N12-SX run on La2CoNiO6 (No. 148), point defect Sn_Ni, on 1 of 4 sublattice sites finished: calculated largest energy gap near the Fermi level = 2.450 eV, calculated energy gap between occupied and unoccupied states = 0.000 eV, net spin magnetisation per cell = 4 Bohr magnetons, largest local magnetic moment (spin contribution) = 1.332 Bohr magnetons